Task: estimate the PET-MAD-S 1.6 (machine-learned potential) result for Pd substituting for Cu in Sr2CuO3 (Immm) (1 in 5).
Answer: substitution energy 0.05 eV

Q: What does PBEsol give for Cd substituting for In in Ba2InReO6 (Fm-3m) (1 in 4)?
A: The substitution energy is 0.37 eV.

Task: estimate the r2SCAN result for Ca substituting for Rb (next to 3 Cu, 4 K, 4 Rb and 3 Sb) in Rb3K2CuSb2 (R-3m) (1 in 12).
Answer: substitution energy 0.61 eV

Task: estimate the HSE06 result for Cd substituting for Ga in Sr3Ga2As4 (C2/m) (1 in 6).
Answer: substitution energy 0.64 eV

Task: estimate the r2SCAN result for an Ag atom occupying a Ca lattice site in CaMnC2O6 (#148) (1 in 4).
Answer: substitution energy 7.10 eV

Q: What does r²SCAN+rVV10 give for a Hg atom occupying an Au lattice site in Y6AuAg5 (#10) (1 in 4)?
A: The substitution energy is 0.60 eV.

Task: estimate the MACE-MPA-0 (machine-learned potential) result for a Hf atom occupying a Zn lattice site in kesterite-type copper zinc tin sulphide (1 in 5).
Answer: substitution energy -1.02 eV

Q: What does HSE06 give for Bi substituting for Sn (site 2 of 3) in Sn3GeSi6 (R3m) (1 in 12)?
A: The substitution energy is 1.20 eV.

Q: What does GAM give for a Br atom occupying a S lattice site (next to 2 Cr and 1 Sb) in chromium antimony trisulfide (#62) (1 in 24) (remark: doubtful: it includes the strain energy of another functional's geometry)?
A: The substitution energy is -0.09 eV.

Task: estimate the PBEsol result for a Ge atom occupying a Ga lattice site in In3GaAs3Sb (#160) (1 in 4) (remark: doubtful).
Answer: substitution energy 0.83 eV

Q: What does HSE06 give for a Sn atom occupying a vanadium lattice site (site 1 of 2) in SrNb2V2O11 (#8) (1 in 4)?
A: The substitution energy is 6.72 eV.

Q: What does optB88-vdW give for a Ta atom occupying a Hf lattice site in MgHfZrZn (#99) (1 in 8) (remark: doubtful: it includes the strain energy of another functional's geometry)?
A: The substitution energy is 0.58 eV.

Task: estimate the MACE-MPA-0 (machine-learned potential) result for a P atom occupying an O lattice site (6-fold site) in Ca6SnO8 (#225) (1 in 16).
Answer: substitution energy 7.12 eV

Q: What does r²SCAN+rVV10 give for Pt substituting for Pd in Ca2Pd2Cu (C2/m) (1 in 12)?
A: The substitution energy is -0.61 eV.

Q: What does PBEsol give for a Sn atom occupying a Fe lattice site in iron(III) arsenate (#5) (1 in 4) (remark: doubtful)?
A: The substitution energy is -0.07 eV.

Q: What does SG4 give for an As atom occupying an Al lattice site in tetragonal Pt3Al (#127) (1 in 8) (remark: doubtful: it includes the strain energy of another functional's geometry)?
A: The substitution energy is 2.24 eV.

Task: estimate the HSE06 result for an In atom occupying a Mn lattice site (site 2 of 2) in manganese antimony telluride (#2) (1 in 4) (remark: not the ground state; doubtful: it includes the strain energy of another functional's geometry).
Answer: substitution energy 0.77 eV

Q: What does HSE06 give for an O atom occupying a C lattice site in CV2 (#164) (1 in 9) (remark: doubtful: it includes the strain energy of another functional's geometry)?
A: The substitution energy is -1.92 eV.

Task: estimate the SevenNet-l3i5 (machine-learned potential) result for a Si atom occupying a C lattice site (site 1 of 2) in molybdenum hemicarbide (#162) (1 in 9).
Answer: substitution energy 2.32 eV

Q: What does PBEsol give for Ta substituting for Ti (site 1 of 3) in ZrTi3Pt4Si4 (Pm) (1 in 6)?
A: The substitution energy is 0.83 eV.

Task: estimate the PBEsol result for Al substituting for Si in SrCu3Si2 (P63/mmc) (1 in 12).
Answer: substitution energy 0.14 eV

Q: What does r2SCAN give for an Ag atom occupying a Cu lattice site (site 2 of 2) in Cu3Zn (#139) (1 in 24)?
A: The substitution energy is 0.45 eV.

Q: What does r2SCAN give for a Ti atom occupying an In lattice site in rock-salt indium monophosphide (#225) (1 in 16)?
A: The substitution energy is -1.53 eV.

Q: What does r2SCAN give for a Ru atom occupying a Pd lattice site in B2 PdIn (1 in 16)?
A: The substitution energy is 1.07 eV.